Computed values

When WC (P-6m2, no. 187) (WC-type, uniaxial compression along [10-10], other stress components relaxed) is calculated with PBEsol (remark: not checked against measurements; in r2SCAN an instability sets in before the peak), the ideal compressive strength (first maximum of the true stress) is 103.9 GPa and the engineering compressive strain at the ideal compressive strength is 15.3 %.
When NbAl3 (I4/mmm, no. 139) (D0₂₂, compression along [001] with every stress except the axial one relaxed) is calculated with RPBE (remark: not checked against measurements), the ideal compressive strength (first maximum of the true stress) is 32.6 GPa and the engineering compressive strain at the ideal compressive strength is 14 %.